Task: estimate the HSE06 on r2SCAN geometries result for an H atom (of a hydroxyl; nearest O at 0.981 and 1.93 Å; its O has Zn at 1.96 Å (which has 4 O), Zn at 2.10 Å (5 O), Zn at 2.13 Å (4 O)) at interstitial H (charge +1; as a hydroxyl; nearest metals Zn at 2.5 Å, Zn at 2.5 Å, Zn at 2.6 Å, Zn at 2.6 Å and Zn at 2.6 Å) in indium zinc oxide (amorphous, 1 In per 3 Zn) (remark: such values missed their lab check, which had only other elements; a learned potential made the glass; includes a lasting rearrangement of the glass).
Answer: C_Q(²H) 0.243 MHz and quadrupolar asymmetry parameter η_Q 0.04

Task: estimate the r2SCAN result for an H atom (neighbours Ga at 1.65 Å (which has 4 O), Zn at 1.72 Å (3 O); nearest O at 2.76 and 2.77 Å) at an O vacancy holding one H (charge -1; as H on metal; the missing O was bonded to 1 In, 1 Ga and 1 Zn; nearest metals Ga at 1.7 Å, Zn at 1.9 Å, Zn at 2.9 Å, In at 3.2 Å and In at 3.6 Å) in amorphous InGaZnO4 of low density (5.24 g/cm³) (remark: such values missed their lab check, which had only other elements; a learned potential made the glass; it may ionize in a larger cell; metals trap two of the electrons, and in HSE06 such forms are almost never as stable as charge +1).
Answer: C_Q(²H) 0.084 MHz and quadrupolar asymmetry parameter η_Q 0.11

Q: What does LAK on r2SCAN geometries give for an H atom (of a hydroxyl; nearest O at 0.967 and 2.74 Å; its O has Zn at 1.94 Å (which has 4 O), Zn at 2.14 Å (5 O), Zn at 2.16 Å (4 O)) at interstitial H (charge +1; as a hydroxyl; nearest metals Zn at 2.5 Å, Zn at 2.6 Å, Zn at 2.6 Å, Zn at 2.9 Å and Zn at 3.0 Å) in a-InGaZnO (In:Ga:Zn = 1:1:2) (remark: such values missed their lab check, which had only other elements; a learned potential made the glass; includes a lasting rearrangement of the glass)?
A: The C_Q(²H) is 0.300 MHz and the quadrupolar asymmetry parameter η_Q is 0.03.

Q: What does HSE06 on r2SCAN geometries give for an H atom (neighbours Zn at 1.74 Å (which has 3 O), In at 1.94 Å (5 O); nearest O at 2.57 and 2.69 Å) at an O vacancy holding one H (charge +1; as H on metal; the missing O was bonded to 1 In, 2 Ga and 1 Zn; nearest metals Zn at 1.9 Å, In at 2.0 Å, Ga at 2.4 Å, Ga at 2.9 Å and Ga at 3.2 Å) in a-InGaZnO (In:Ga:Zn = 1:2:1) (remark: such values missed their lab check, which had only other elements; a learned potential made the glass; includes a lasting rearrangement of the glass)?
A: The C_Q(²H) is 0.046 MHz and the quadrupolar asymmetry parameter η_Q is 0.53.

Q: What does HSE06 on r2SCAN geometries give for an H atom (of a hydroxyl; nearest O at 0.981 and 1.87 Å; its O has Ga at 1.89 Å (which has 4 O), Zn at 1.99 Å (4 O), Zn at 2.12 Å (5 O)) at interstitial H (charge -1; as a hydroxyl; nearest metals Ga at 2.3 Å, Zn at 2.4 Å, Zn at 2.5 Å, Zn at 2.6 Å and Zn at 2.6 Å) in a-InGaZnO (In:Ga:Zn = 1:3:6) (remark: such values missed their lab check, which had only other elements; a learned potential made the glass; metals trap two of the electrons, and in HSE06 such forms are almost never as stable as charge +1; includes a lasting rearrangement of the glass)?
A: The C_Q(²H) is 0.245 MHz and the quadrupolar asymmetry parameter η_Q is 0.08.

Q: What does r2SCAN give for an H atom (of a hydroxyl; nearest O at 0.972 and 2.32 Å; its O has Zn at 2.01 Å (which has 4 O), Zn at 2.12 Å (4 O), In at 2.34 Å (5 O)) at interstitial H (charge -1; as a hydroxyl; nearest metals Zn at 2.4 Å, Zn at 2.6 Å, In at 2.7 Å, In at 2.7 Å and Zn at 2.8 Å) in a-InGaZnO (In:Ga:Zn = 2:1:3) (remark: such values missed their lab check, which had only other elements; a learned potential made the glass; it may ionize in a larger cell; metals trap two of the electrons, and in HSE06 such forms are almost never as stable as charge +1; includes a lasting rearrangement of the glass)?
A: The C_Q(²H) is 0.283 MHz and the quadrupolar asymmetry parameter η_Q is 0.04.

Q: What does HSE06 on r2SCAN geometries give for an H atom (neighbours Zn at 1.70 Å (which has 3 O), Ga at 1.99 Å (2 O), In at 2.14 Å (5 O); nearest O at 2.69 and 2.88 Å) at an O vacancy holding one H (charge -1; as H on metal; the missing O was bonded to 1 In, 1 Ga and 1 Zn; nearest metals Zn at 1.9 Å, In at 2.2 Å, Ga at 2.4 Å, Ga at 3.0 Å and Ga at 3.4 Å) in a-InGaZnO (In:Ga:Zn = 2:1:1) (remark: such values missed their lab check, which had only other elements; a learned potential made the glass; metals trap two of the electrons, and in HSE06 such forms are almost never as stable as charge +1; includes a lasting rearrangement of the glass)?
A: The C_Q(²H) is 0.039 MHz and the quadrupolar asymmetry parameter η_Q is 0.83.

Q: What does r2SCAN give for an H atom (neighbours Ga at 1.64 Å (which has 4 O), Ga at 1.85 Å (4 O); nearest O at 2.54 and 2.62 Å) at an O vacancy holding one H (charge +1; as H on metal; the missing O was bonded to 3 Ga; nearest metals Ga at 1.8 Å, Ga at 1.8 Å, Ga at 2.6 Å, Ga at 3.1 Å and Ga at 3.4 Å) in Ga2O3 in the amorphous state (remark: such values missed their lab check, which had only other elements; a learned potential made the glass)?
A: The C_Q(²H) is 0.081 MHz and the quadrupolar asymmetry parameter η_Q is 0.17.

Q: What does LAK on r2SCAN geometries give for an H atom (neighbours Ga at 1.69 Å (which has 3 O), In at 1.99 Å (4 O); nearest O at 2.69 and 2.77 Å) at an O vacancy holding two H (charge +2; as one H on metal and a hydroxyl; the missing O was bonded to 2 In, 1 Ga and 1 Zn; nearest metals Ga at 1.7 Å, In at 2.2 Å, Zn at 2.6 Å, In at 2.7 Å and Ga at 3.7 Å) in a-InGaZnO (In:Ga:Zn = 1:3:2) (remark: such values missed their lab check, which had only other elements; a learned potential made the glass)?
A: The C_Q(²H) is 0.064 MHz and the quadrupolar asymmetry parameter η_Q is 0.30.

Q: What does LAK on r2SCAN geometries give for an H atom (of a hydroxyl; nearest O at 1.023 and 1.51 Å; its O has Zn at 1.94 Å (which has 4 O), In at 2.13 Å (4 O)) at interstitial H (charge -1; as a hydroxyl; nearest metals Zn at 2.5 Å, Ga at 2.6 Å, Zn at 2.6 Å, Zn at 2.6 Å and In at 2.7 Å) in a-InGaZnO (In:Ga:Zn = 3:1:2) (remark: such values missed their lab check, which had only other elements; a learned potential made the glass; it may ionize in a larger cell; metals trap two of the electrons, and in HSE06 such forms are almost never as stable as charge +1; includes a lasting rearrangement of the glass)?
A: The C_Q(²H) is 0.139 MHz and the quadrupolar asymmetry parameter η_Q is 0.14.

Task: estimate the r2SCAN result for an H atom (of a hydroxyl; nearest O at 0.990 and 1.69 Å; its O has Ga at 1.97 Å (which has 5 O), Ga at 1.99 Å (5 O), Zn at 2.37 Å (5 O)) at interstitial H (charge +1; as a hydroxyl; nearest metals Ga at 2.3 Å, Ga at 2.5 Å, Ga at 2.5 Å, In at 2.6 Å and Zn at 3.0 Å) in amorphous In-Ga-Zn oxide (In:Ga:Zn = 2:2:1) (remark: such values missed their lab check, which had only other elements; a learned potential made the glass).
Answer: C_Q(²H) 0.212 MHz and quadrupolar asymmetry parameter η_Q 0.03

Task: estimate the HSE06 on r2SCAN geometries result for an H atom (of a hydroxyl; nearest O at 1.020 and 1.55 Å; its O has Ga at 1.85 Å (which has 4 O), In at 2.11 Å (5 O)) at interstitial H (charge +1; as a hydroxyl; nearest metals In at 2.4 Å, Ga at 2.5 Å, Ga at 2.6 Å, Ga at 2.8 Å and Ga at 3.0 Å) in amorphous In-Ga-Zn oxide (In:Ga:Zn = 1:4:1) (remark: such values missed their lab check, which had only other elements; a learned potential made the glass).
Answer: C_Q(²H) 0.150 MHz and quadrupolar asymmetry parameter η_Q 0.16